Calculated properties

additional silver atom in the amorphous GeSe2 matrix, charge state +1, averaged over cells by r2SCAN meta-GGA (remark: a learned potential made the glass; the guest binds to a flaw of the glass in some cells) → atoms-in-molecules charge of Ag in the pre-migration state 0.34 e, M_tot (initial state of migration) 0.0 Bohr magnetons, first-neighbor distance of Ag at the starting point of the migration path 2.57 angstrom, network deformation energy of the glass in the initial configuration of the diffusion hop 0.17 eV